DFT results

pristine monoclinic HfO2(001), N atom (bonded to N) of intact adsorbed N2, surface coverage 0.95 nm⁻² | r²SCAN ΔSCF on r²SCAN+rVV10 geometries (remark: not checked against measurements; the surface is metastable, as it has a lower form) | initial-state contribution to the N 1s core-level shift relative to N bonded to N in gas-phase N2: 1.40 eV